Al1 Ga2 Lu1 Ni4 [No. 166], -0.5% equibiaxial strain in (10-10) by DFT (PBEsol) => N(E) within ~0.2 eV of E_F 0.498 states/eV per atom, strain energy 0.381 meV per atom, mean in-plane stress (negative in compression) -0.920 GPa
In3 Si1 Sn4 [No. 65] by DFT (PBEsol) (remark: doubtful: the k-mesh, or the interpolation on it, may be too coarse) => N(E) within ~0.2 eV of E_F 0.439 states/eV per atom